Computed values

1. O diffusion along the Σ11 (113)[1-10] symmetric tilt grain boundary in bcc Mo: PBEsol (remark: the same calculation in r2SCAN missed its lab check) energy of the substitutional O above the most stable state of O there 0.60 eV, energy of the interstitial O above the most stable state of O there 0.00 eV
2. O transport along the (11-21)/[1-100] symmetric tilt grain boundary in hexagonal close-packed Ti: r2SCAN (remark: this method missed its lab check) energy of the substitutional O above the most stable state of O there 2.30 eV, energy of the interstitial O above the most stable state of O there 0.00 eV
3. O diffusion along the Σ13 (510)[001] symmetric tilt grain boundary in fcc Cu: RPBE (remark: the same calculation in r2SCAN missed its lab check) energy of the substitutional O above the most stable state of O there 0.16 eV, energy of the interstitial O above the most stable state of O there 0.00 eV
4. oxygen diffusing along a symmetric Σ3 (112)[1-10] tilt grain boundary in BCC niobium: PBEsol (remark: the same calculation in r2SCAN missed its lab check) energy of the substitutional O above the most stable state of O there 2.08 eV, energy of the interstitial O above the most stable state of O there 0.00 eV
5. O diffusion along the coincidence interface of Ir(111) with Al-terminated α-Al₂O₃(0001), coincidence-site match of 3:1 surface cells, θ = 30°, Al₂O₃ strain -1.1%, -1.1%: r2SCAN (remark: this method missed its lab check; an idealized interface; the cell's two interfaces act on each other across the thin layer) energy of the substitutional O above the most stable state of O there 0.23 eV, energy of the interstitial O above the most stable state of O there 0.00 eV
6. O diffusion along the coincidence interface of Cu(111) with N-terminated WC-type TaN(0001), matched at 4:3 surface cells, rotated by 30°, TaN strained by -0.6% and -0.6%: r2SCAN (remark: this method missed its lab check; an idealized interface) energy of the substitutional O above the most stable state of O there 0.00 eV, energy of the interstitial O above the most stable state of O there 0.14 eV